Simulation summary

With r2SCAN+rVV10, we obtain for C11H14N3O5P [P-1] a conduction-band effective mass at 10° from the a axis of 13 m0.

Calculations on the lanthanum bismuth selenide La2BiSe [R-3m] with r2SCAN+rVV10 yield a DOS(E_F) of 0.48 per eV per atom.

With DFT-r2SCAN, we obtain for the Sr-Mg-Ga compound Sr2MgGa [P4/mmm] a K_0 of 26 GPa.

With DFT-HSE06, we obtain for Cr2MoSiO6 [P1] a calculated minimum vertical gap between the valence and conduction bands of 2.45 eV.